compound; space group; method; remark; E_mix (ref. MnCoP and FeCoP, both Pnma) [meV atom⁻¹]
Mn3FeCo4P4; No. 6; PBE; doubtful: it includes the strain energy of another functional's geometry; 3.177